[PET-MAD-S 1.6 (machine-learned potential)] monoclinic ZnV [P2_1/m]: minimum optical phonon frequency ω_min at the Γ point (imaginary modes negative) = 114.1 cm^-1